DFT results

Rh(C2H4)2Cp adsorbed on Rh(111)
functional: rev-vdW-DF2
shortest bond from adsorbate C to surface Rh: 2.24 Å
longest Rh-C bond length within the adsorbate: 2.42 Å
longest C-C bond length within the adsorbate: 1.48 Å